DFT results

compound	space group	theory	remark	heat of formation [eV atom⁻¹]
monoclinic Ca2CN2BrI	Cm, #8	PET-MAD-S 1.6 (machine-learned potential)	-	-1.57
tetragonal ZrTi3Co4Si4	I4mm, #107	DFT-LDA	doubtful: it includes the strain energy of another functional's geometry	-0.78